Computed values

Sr(N₃)₂ (Fddd) by r²SCAN -> high-frequency dielectric constant ε∞ 2.84
RbInS2 (C2/c) by PBE+D3 -> calculated Eg^dir 2.20 eV